LDA predicts that orthorhombic Ru-Ni-Al compound Ru2NiAl3 in Cmmm has a D(E) averaged from about 0.2 eV below to about 0.2 eV above EF of 0.264 states/eV per atom.

rMS-RPBEl predicts that tetragonal calcium gold zinc germanide CaAuZn2Ge in I4mm has a D(E) averaged from about 0.2 eV below to about 0.2 eV above EF of 0.335 states/eV per atom.

vdW-DF-cx predicts that RuIr2Si2 in P-3m1 has a D(E) averaged from about 0.2 eV below to about 0.2 eV above EF of 0.562 states/eV per atom.

HSE12+SOC gives hexagonal titanium palladium germanide TiPdGe in P-62m a D(E) averaged from about 0.2 eV below to about 0.2 eV above EF of 0.182 states/eV per atom.

r²SCAN gives PtPd3 in P-6m2 a D(E) averaged from about 0.2 eV below to about 0.2 eV above EF of 2.041 states/eV per atom, a ⟨vF⟩ of 2.635 10⁵ m/s, a Drude plasma energy ħω_p averaged over directions of 6.373 eV, an in-plane Drude plasma frequency of 6.914 eV, an ωp ∥ c of 5.122 eV and a ⟨ρλ⟩ (orientational average) of 4.887 10⁻¹⁶ Ω m².

HSE gives rhombohedral Gd-Y-Ir-Ga compound GdYIr3Ga in R3m (at 4 gigapascals) a D(E) averaged from about 0.2 eV below to about 0.2 eV above EF of 0.348 states/eV per atom, a spin polarisation near the Fermi level of 7.59 % and a largest atomic spin magnetic moment of 7.097 μ_B.

GGA-PBEsol gives monoclinic Ca-Au-Ga compound Ca2AuGa3 in Cm (-0.8% [001] uniaxial strain) a D(E) averaged from about 0.2 eV below to about 0.2 eV above EF of 0.401 states/eV per atom, an elastic strain energy of 0.254 meV/atom and a σ (uniaxial, tension positive) of -0.670 GPa.

MS0 predicts that orthorhombic Ba-Sr-Pd compound Ba2Sr3Pd in Immm (-2.4% biaxial (001) strain at constant perpendicular cell length) has a D(E) averaged from about 0.2 eV below to about 0.2 eV above EF of 0.868 states/eV per atom, an elastic strain energy of 7.537 meV/atom and an average in-plane normal stress (+ tensile, − compressive) of -0.927 GPa.

LDA gives trigonal lanthanum indium silicide La3In2Si in P-3m1 a D(E) averaged from about 0.2 eV below to about 0.2 eV above EF of 0.505 states/eV per atom.

optB88-vdW predicts that orthorhombic titanium selenide Ti3Se in Cmcm (in the Ti3S lattice) has a D(E) averaged from about 0.2 eV below to about 0.2 eV above EF of 0.739 states/eV per atom.

HISS gives α-Ti (+2% strain along the [0001] axis, no transverse cell relaxation) a D(E) averaged from about 0.2 eV below to about 0.2 eV above EF of 0.536 states/eV per atom and a ⟨vF⟩ of 4.415 10⁵ m/s.

r²SCAN gives tetragonal La-Ir-In compound LaIr2In2 in I4/mmm a D(E) averaged from about 0.2 eV below to about 0.2 eV above EF of 0.498 states/eV per atom, a Drude plasma energy ħω_p averaged over directions of 4.033 eV, an in-plane Drude plasma frequency of 3.364 eV, an ωp ∥ c of 5.116 eV, a ⟨ρλ⟩ (orientational average) of 18.03 10⁻¹⁶ Ω m² and an in-plane ρλ product of 23.81 10⁻¹⁶ Ω m².

r2SCAN+rVV10 gives hexagonal zirconium titanium magnesium selenide Zr3Ti3MgSe2 in P-62m a D(E) averaged from about 0.2 eV below to about 0.2 eV above EF of 0.398 states/eV per atom.

mTASK gives orthorhombic SnNi2Ba2SbGe4 in Amm2 a D(E) averaged from about 0.2 eV below to about 0.2 eV above EF of 0.323 states/eV per atom.

vdW-DF3-opt2 predicts that tetragonal Hg-Ag compound Hg4Ag3 in I4/mmm has a D(E) averaged from about 0.2 eV below to about 0.2 eV above EF of 0.310 states/eV per atom.

SCAN+rVV10 gives rhombohedral scandium tin selenide Sc2SnSe in R-3m a D(E) averaged from about 0.2 eV below to about 0.2 eV above EF of 0.692 states/eV per atom and a ⟨vF⟩ of 3.138 10⁵ m/s.

r2SCAN+SOC gives CsCl-type AlTi a D(E) averaged from about 0.2 eV below to about 0.2 eV above EF of 0.956 states/eV per atom.

r²SCAN predicts that NbCd3 in Pm-3m has a D(E) averaged from about 0.2 eV below to about 0.2 eV above EF of 0.415 states/eV per atom, a ⟨vF⟩ of 4.901 10⁵ m/s, a Drude plasma energy ħω_p averaged over directions of 3.907 eV and a ⟨ρλ⟩ (orientational average) of 18.12 10⁻¹⁶ Ω m².

AM05 gives hexagonal calcium platinum silicide CaPtSi2 in P63/mmc (remark: doubtful: the average over energy may be far from the value at the Fermi level itself, and can even change the other way) a D(E) averaged from about 0.2 eV below to about 0.2 eV above EF of 0.363 states/eV per atom.

GGA-PBEsol gives tetragonal Ni-Au compound NiAu3 in P4/mmm (biaxial ε∥ = -4.5%, (001) plane) a D(E) averaged from about 0.2 eV below to about 0.2 eV above EF of 0.606 states/eV per atom, a ⟨vF⟩ of 5.292 10⁵ m/s, an elastic strain energy of 14.97 meV/atom and an average in-plane normal stress (+ tensile, − compressive) of -4.292 GPa.

r2SCAN+rVV10 gives monoclinic Sr2N2Cl in C2/c a D(E) averaged from about 0.2 eV below to about 0.2 eV above EF of 0.395 states/eV per atom.

HSE gives rhombohedral platinum cobalt silicide PtCo3Si4 in R3 a D(E) averaged from about 0.2 eV below to about 0.2 eV above EF of 0.305 states/eV per atom.

mBEEF gives tetragonal vanadium titanium silicide VTiSi in P4/nmm (in the ZrTiSi lattice) a D(E) averaged from about 0.2 eV below to about 0.2 eV above EF of 1.109 states/eV per atom.

GGA-PBEsol predicts that monoclinic Si3C in C2/m (biaxial ε∥ = -0.75%, (001) plane) has a D(E) averaged from about 0.2 eV below to about 0.2 eV above EF of 0.261 states/eV per atom.

revTPSS predicts that CrB-type NiB has a D(E) averaged from about 0.2 eV below to about 0.2 eV above EF of 0.275 states/eV per atom and a ⟨vF⟩ of 5.011 10⁵ m/s.

WC predicts that orthorhombic silver silicide Ag3Si in Cmmm has a D(E) averaged from about 0.2 eV below to about 0.2 eV above EF of 0.327 states/eV per atom.

GGA-PBEsol gives tetragonal ruthenium zinc silicide Ru3ZnSi2 in P4/mmm a D(E) averaged from about 0.2 eV below to about 0.2 eV above EF of 0.630 states/eV per atom, a polycrystalline shear modulus in the Voigt-Reuss-Hill approximation of 106.9 GPa, an E_VRH of 279.5 GPa, a second-order elastic constant C11 of 417.1 GPa, a second-order elastic constant C12 of 176.6 GPa and a second-order elastic constant C13 of 158.8 GPa.

TPSS predicts that RhPt in Pm-3m has a D(E) averaged from about 0.2 eV below to about 0.2 eV above EF of 1.571 states/eV per atom and a ⟨vF⟩ of 3.489 10⁵ m/s.

r2SCAN+SOC predicts that Mo2TiSi3 in Amm2 (-0.75% uniaxial strain along [010]) has a D(E) averaged from about 0.2 eV below to about 0.2 eV above EF of 0.136 states/eV per atom.

rev-vdW-DF2 predicts that orthorhombic Mg-In compound MgIn2 in Cmmm has a D(E) averaged from about 0.2 eV below to about 0.2 eV above EF of 0.407 states/eV per atom.

r2SCAN+rVV10 predicts that rhombohedral molybdenum titanium telluride Mo2TiTe6 in R-3 has a D(E) averaged from about 0.2 eV below to about 0.2 eV above EF of 0.440 states/eV per atom.

HSE gives trigonal manganese tantalum gallium carbide MnTaGaC in P-3m1 a D(E) averaged from about 0.2 eV below to about 0.2 eV above EF of 0.288 states/eV per atom, a spin polarisation near the Fermi level of 8.61 % and a largest atomic spin magnetic moment of 3.368 μ_B.